DFT results

| Formula | Space group | System | Theory | Remark | Result |
|---|---|---|---|---|---|
| rhombohedral Si5O(AsO4)6 | R-3, no. 148 | - | DD-r²SCANH with spin-orbit coupling | - | excess of the least direct gap over the band gap by DD-r2SCANH 0.00 eV |
| KTi6C4O4 | P21/m | - | DFT (r2SCAN) | - | bulk modulus 125 GPa |
| Sc2B3C | P6/mmm | - | DFT (PBEsol) | - | density 4.02 g/cm³; energy above competing phases -42 meV/atom; states at Fermi level 0.23 per eV per atom |
| hexagonal LaNb3O6 | P6_322, no. 182 | - | DFT (r2SCAN) | - | electronic permittivity by r2SCAN 8.27 |
| Zr9N10 | P63/mmc | - | DFT (r2SCAN) | - | energy of formation -1.8 eV/atom |
| tetragonal Sr7ZnSn8O24 | P-4m2, no. 115 | - | r²SCANh | - | density 6.49 g/cm³; energy above competing phases 34 meV/atom |
| monoclinic Pd3Zn23 | Pm, no. 6 | - | DFT (r2SCAN) | - | shear modulus 47 GPa; Young's modulus 124 GPa |
| hexagonal yttrium heptatantalate | P-6c2, no. 188 | - | DFT (r2SCAN) | - | net moment 0.0 μB/atom |
| K2Hf4Sb4ON | P4/mmm | - | DFT (r2SCAN) | - | bulk modulus 41 GPa |
| LiCu3ZnSi2S7 | P1 | (104) surface | DFT (r2SCAN) | may be polar | surface energy 0.5 J/m2 |
| tetragonal Sr2Ni2BN3 | P4/mmm, no. 123 | - | DFT (r2SCAN) | - | volume 16 Å³/atom |
| tetragonal Zn2SnSe4 | I-4, no. 82 | - | r²SCAN+rVV10 | - | bulk modulus 43 GPa |